DFT results

transition-state theory on rev-vdW-DF2//r2SCAN+rVV10 gives the reaction C4H10O3P* + H* → C4H10 + HO3P* at a full inhibitor layer of butylphosphonic acid (bound by BuPO3H2 + OH* → PC4H10O3* + H2O; 3.4 per nm²) on amorphous SiO2 with 4.1×10¹⁴ OH/cm² (1.45 nm² cell) (remark: r2SCAN+rVV10 missed its lab check on layers' densities and losses; one patch of a glass that a learned potential made; other bonds change too; the loss may only thin the layer; the slab has a lower form; with estimated vibrations) a log10 of the net rate per site in s⁻¹, ignoring competing reactions (150 °C) of -24.4, a log10 of the net rate per site in s⁻¹, ignoring competing reactions (250 °C) of -17.3, a log10 of the net rate per site in s⁻¹, ignoring competing reactions (350 °C) of -12.5 and a log10 of the net rate per site in s⁻¹, ignoring competing reactions (450 °C) of -9.0.